amorphous HfO₂ surface bearing 6.7 OH groups per nm², tetrakis(dimethylamido)hafnium adsorbed on a full inhibitor layer of octylphosphonic acid (bound by OctPO3H2 + OH* → PC8H17O3* + H* + H2O; 5.0 per nm²), lateral cell area 1.19 nm², under 10 Pa of gas by transition-state theory on r2SCAN+rVV10 (remark: not checked against measurements; one patch of a glass that a learned potential made; the reference layer relaxed to a lower form; with estimated vibrations) -> log10 θ_mol,eq (fractional, non-reactive) at 250 °C -10.4
bare W(110), tetrakis(dimethylamido)molybdenum adsorbed on a full inhibitor layer of butanethiol (bound by BuSH → C4H9S* + ½ H2; 6.1 per nm²), less one molecule per cell,, 1.48 nm² cell by r2SCAN+rVV10 (remark: the reference layer relaxed to a lower form) -> closest-contact distance r_min from adsorbate H to inhibitor H 2.26 angstrom, vertical position of the precursor's Mo atom relative to the topmost non-hydrogen atom of the unperturbed layer, positive above 3.2 angstrom, Bader net charge of the adsorbate 0.04 e
TiN(111) with a full monolayer of O at the next-layer N lattice sites and 1/3 ML H bonded to O, full inhibitor layer of 3-hexyne (bound by hexyne + H* → C6H11*), A = 1.62 nm², θ = 3.1 molecules nm⁻² by optB88-vdW//r2SCAN+rVV10 (remark: r2SCAN+rVV10 missed its lab check on layers' densities and losses) -> mean ΔE_rxn per molecule -1.55 eV
bare Ru(0001) slab, reaction C3H4F3S* → C3H3F3 + SH* at a full inhibitor layer of CF3C2H4SH (bound by CF3C2H4SH → C3H4SF3* + ½ H2; 5.7 per nm²), surface cell area 1.57 nm² by transition-state theory on rev-vdW-DF2//r2SCAN+rVV10 (remark: r2SCAN+rVV10 missed its lab check on layers' densities and losses; with estimated vibrations) -> Arrhenius activation energy E_a,f of the forward step, T = 250 °C 1.83 eV, lg(k_forward/s⁻¹) at 250 °C -4.5, log10 of the rate constant of the reverse reaction in s⁻¹ at 250 °C 7.5
bare Cu(111), dicarbonyl(cyclopentadienyl)(ethyl)ruthenium adsorbed on a full inhibitor layer of butanethiol (bound by BuSH → C4H9S* + ½ H2; 6.1 per nm²), 1.48 nm² cell, gas at 10 Pa by transition-state theory on optB88-vdW//r2SCAN+rVV10 (remark: not checked against measurements; with estimated vibrations) -> log10 θ_mol,eq (fractional, non-reactive) at 250 °C -9.6
methylated amorphous SiO2 (a model of SiOCH), with 2.8 Si-CH3 and 1.4 OH per nm², carrying the product of O-H* + CoCp2 → O-Co(C5H5)* + CpH, reaction Co(C5H5)* + H2 → CoH* + CpH, lateral cell area 1.45 nm², under 10 Pa of gas by transition-state theory on rev-vdW-DF2//r2SCAN+rVV10 (remark: not checked against measurements; a spin crossing wasn't calculated; one patch of a glass that a learned potential made; the precursor's own reaction is doubtful; the slab may have a lower form) -> Arrhenius activation energy E_a with the adsorbed state as initial state, T = 250 °C 0.64 eV, log k (base 10, k in s⁻¹) for the surface reaction from the adsorbed state at 250 °C 5.9, log10 of the rate constant of the reverse reaction in s⁻¹ at 250 °C 12.4, log10 of the gross forward rate per site in s⁻¹ at 250 °C, not corrected for the reverse reaction 1.2